Simulation summary

Mn2FeAl3 (P4/mmm); DFT (r2SCAN); shear modulus 79 GPa; elastic modulus 195 GPa
NdRhIn2 (Cmcm, no. 63), (010) face; DFT (PBEsol); workfunction 3.26 eV
Th3SiBi2 (P-3m1, no. 164); the RPA on formation and cohesion (on r2SCAN's orbitals); E_f (RPA) -0.70 eV per atom
tetragonal germanium disulphide (I-42d, no. 122), (101) face; r2SCAN+rVV10; surface energy 0.69 J m-2
Ag3(SeO4)F (P-43m, no. 215), (110) face; DFT (r2SCAN); E_vac − E_VBM 6.36 eV
Ca5Ac2 (I4/mmm, no. 139), (107) face; DFT (r2SCAN); surface energy 0.55 J m-2
SiPN3 (P2_1, no. 4), (10-1) face; r2SCAN+rVV10; E_vac − E_VBM 7.07 eV
MoIr7 (Fm-3m, no. 225), (331) face; DFT (r2SCAN); surface energy 2.99 J m-2